Simulation summary

compound, functional, remark, segregation energy relative to the same defect in bulk IrAl (negative = favourable) [eV]
diffusion of the pair of substitutional S and a vacancy on Al sites along the Σ3 (111)[1-10] symmetric tilt grain boundary in CsCl-type IrAl, DFT (r2SCAN), not checked against measurements, -0.06